First-principles data

[mBEEF] AlBeInS2Se2 in C2: excess enthalpy over a mechanical mixture of I-4 BeInAlSe4 and I-4 BeInAlS4 = 5.179 meV per atom